First-principles data

Calculations on adsorbed SiF3 on bare Cu(111) (coverage 1.14 per nm², intact) with vdW-DF2 yield a shortest bond from adsorbate Si to surface Cu of 2.32 Å.